Simulation summary

formula; symmetry; case; method; remark; result
monoclinic MgCd2Zn2O5; Cm; -; DFT (r2SCAN); -; formation energy -1.67 eV per atom
rhombohedral Ga4B3N7; R3m; -; DFT (r2SCAN); -; formation energy -0.54 eV per atom
monoclinic C2Br6Se; P21/m; under 3 GPa; rev-vdW-DF2; doubtful; electron effective mass 0.95 m₀
orthorhombic Lu2InSi2; Immm; fixed Lu2AlSi2 cell; DFT-PBEsol; -; DOS within ~0.2 eV of EF 0.363 states/eV per atom
orthorhombic Hf3Co2Ir2Si5; Pmm2; -; DFT (r2SCAN); -; V/N 16.1 A^3/atom
tetragonal PtCo3Al4; P4/mmm; under uniaxial strain of +1.5% in the [110] direction; DFT (LDA); -; "DOS within ~0.2 eV of EF 0.369 states/eV per atom; ΔE vs. the undeformed cell 2.482 meV atom⁻¹; uniaxial normal stress (compression negative) 3.820 GPa"
μ-Nb6Co7; R-3m; at 20 GPa; DFT-PBEsol; -; "DOS within ~0.4 eV of EF 1.175 states/eV per atom; largest on-site spin moment 0.027 μ_B; spin polarization near EF -1.96 %"
hexagonal Hf6RhPb2; P-62m; under uniaxial strain of +2% in the [0001] direction; vdW-DF-C09; -; DOS within ~0.2 eV of EF 0.897 states/eV per atom
rhombohedral Sc4Ag2MgAl; R-3m; -; DFT (r2SCAN); -; formation energy -0.26 eV per atom
hexagonal LiCuSe; P63/mmc; -; DFT (LDA); doubtful: it relaxed to a cell whose proportions differ from the given one's by over 8%; bulk modulus B 59 GPa
triclinic C8H24Cl2CuN4O8; P-1; -; r²SCAN+rVV10; -; largest on-site spin moment 0.600 μ_B
C7H8S; P21; +1.2% biaxial strain in the (010) plane; r²SCAN+D4; -; harmonic mean of the directional hole effective masses 5.253 m₀